Calculated properties

| crystal | space group | case | functional | result |
|---|---|---|---|---|
| Hf$_3$TiO$_8$ | I$\bar{4}$2m, #121 | at the lattice parameters of Hf$_3$ZrO$_8$ | DFT-PBE | lowest optical phonon at the zone centre (negative if imaginary) 41.48 cm⁻¹ |
| La$_6$AgIn | P$\bar{6}$m2, #187 | - | DFT (r2SCAN) | formation energy -0.20 eV/atom |
| Sr$_2$Sn$_2$As$_3$Cl$_3$ | Cm, #8 | biaxially strained by -0.75% in the (100) plane | rev-vdW-DF2 | energy relative to the unstrained cell 0.556 meV/atom; mean in-plane stress, positive in tension -0.355 GPa |
| Cs2SnGeBr6 | P4/mmm | - | PET-MAD-S 1.6 (machine-learned potential) | volume 36.8 Å³/atom |